## amorphous In-Ga-Zn oxide (In:Ga:Zn = 2:1:2), 91 O atoms, defect-free, quenched sample 5
r2SCAN results
remark: not checked against measurements; a learned potential made the glass
standard deviation of per-atom O 1s binding-energy shifts in the initial-state approximation: 0.38 eV
most negative initial-state O 1s XPS chemical shift from the mean binding energy: -0.89 eV
maximum ΔE$_{B}$(O 1s) (initial-state, relative to the atoms' mean): 1.16 eV